reaction SiClF₂* → SiF₂* + Cl* on Ru/Si-terminated CsCl-type RuSi(110)
functional: rev-vdW-DF2
remark: not checked against measurements
reaction energy (each species adsorbed separately): 0.48 eV

bare Cu(111), reaction Hf(MeCp)2Me(OMe) → Hf(MeCp)2(OMe)* + Me* (Hf(MeCp)2Me(OMe) = methoxo(methyl)bis(methylcyclopentadienyl)hafnium) at a full inhibitor layer of ethanol (bound by EtOH → C2H5O* + ½ H2; 4.7 per nm²), 1.48 nm² cell
functional: r2SCAN+rVV10
remark: not checked against measurements; a product has no bond to the surface, and might desorb; the inhibitors move aside, over an unknown barrier
reaction energy (from the separated reactants to the adsorbed products): 0.65 eV